Simulation summary

MACE-MPA-0 (machine-learned potential) predicts that GeVCSn in P3m1 has an E$_{form}$ of 0.61 eV per atom.
SevenNet-0 (machine-learned potential) predicts that ordered MgGe$_{0.5}$Si$_{0.5}$O$_3$ in Cc has an E$_{form}$ of -2.50 eV per atom.
PET-OMat-S (machine-learned potential) gives Cd$_2$SnSe$_2$Te in P3m1 an E$_{form}$ of -0.40 eV per atom.
RPBE gives Sn$_2$Ge$_2$C in Cm (remark: doubtful: it includes the strain energy of another functional's geometry) an E$_{form}$ of 0.51 eV per atom.
PBE+U predicts that Eu$_5$Ge$_2$Bi$_2$ in Cmce has an E$_{form}$ of -0.71 eV per atom.
DFT (LDA) predicts that Ga$_2$Se$_2$Te in R-3m has an E$_{form}$ of -0.38 eV per atom.
DFT-r2SCAN gives Ta$_2$V$_3$CN$_4$ in Amm2 (remark: doubtful: it includes the strain energy of another functional's geometry) an E$_{form}$ of -1.05 eV per atom.
DFT-PBE predicts that Ti$_3$PtGe$_4$ in Pm has an E$_{form}$ of -0.44 eV per atom.